Simulation summary

With DFT (PBEsol), we obtain for monoclinic CdMgSrP2 in Cm a static dielectric constant for point-charge screening of 16.5.

Calculations on tetragonal ZnMgSe2 in P-4m2 with hybrid DFT (HSE06) yield a calculated band gap of 2.90 eV.